[GGA-PBEsol] NbTaW4 (P-3m1), (11-20) surface, 6.8 Å slab: density of states within about 0.2 eV of the Fermi level = 0.910 states/eV per atom
[GGA-PBEsol] URhIn (P-62m), (10-10) surface, 18.5 Å film: density of states within about 0.2 eV of the Fermi level = 2.118 states/eV per atom, spin polarisation near the Fermi level = 60.18 %, largest spin moment on one atom = 1.969 μB
[GGA-PBEsol] NiTi (Pnma), (0 0 1) surface, 10.1 Å slab: density of states within about 0.2 eV of the Fermi level = 1.121 states/eV per atom
[HISS] GeLaRu (P4/nmm), (1 0 0) surface, 12.9 Å slab: density of states within about 0.2 eV of the Fermi level = 0.461 states/eV per atom
[GGA-PBEsol] Hf5MoN6 (P-62m), (10-10) surface, 4.6 Å slab: density of states within about 0.2 eV of the Fermi level = 0.659 states/eV per atom
[HSE12s] Cu2Pt (P-3m1), (10-10) surface, 6.9 Å slab: density of states within about 0.2 eV of the Fermi level = 0.333 states/eV per atom
[BEEF-vdW] Ca2Pd2In3, (110) film, about 8 Å thick (on the ordered crystal's own axes): density of states within about 0.2 eV of the Fermi level = 0.527 states/eV per atom
[v2-sregTM] BiSbSc2 (Pbcm), (0 1 0) surface, 10.8 Å slab: density of states within about 0.2 eV of the Fermi level = 0.185 states/eV per atom